| crystal | symmetry | case | functional | mean outward shift of the defect site's first shell of neighbours [Å] | largest shift of a host atom [Å] |
|---|---|---|---|---|---|
| VNbHf2N4 | Cm, #8 | neutral vanadium-site vacancy, 32-atom supercell | r2SCAN | 0.103 | 0.175 |
| CuNiLa2Si4 | Amm2, #38 | neutral Si-on-Ni antisite defect, 32-atom supercell | r2SCAN | 0.150 | 0.172 |